Computed values

According to TASK, Zn5Se4Te (Imm2) has a mean electron effective mass of 0.16 electron masses. At the r2SCAN level, Ca$_4$Sn$_2$Se$_5$S (C2) (remark: doubtful) shows a mean electron effective mass of 0.16 electron masses.